DFT results

HISS run on CH7N7O4 [Pc, #7], -3% isotropic strain within the (001) plane (remark: doubtful) finished: hole effective mass mh* harmonically averaged over directions = 3.380 m_e
r²SCAN+D3(BJ)-ATM run on C12H12F4CuN2 [P-1, #2] (remark: doubtful) finished: hole effective mass mh* harmonically averaged over directions = 5.827 m_e
r²SCAN run on Ba2UMgS6 [Fm-3m, #225] finished: hole effective mass mh* harmonically averaged over directions = 0.671 m_e
r²SCAN+D3(BJ) run on hexaiododisilane [R-3, #148] finished: hole effective mass mh* harmonically averaged over directions = 1.352 m_e, Hill shear modulus = 4.99 GPa, Hill-averaged Young's modulus = 12.25 GPa, C11 = 16.89 GPa, C12 = 4.10 GPa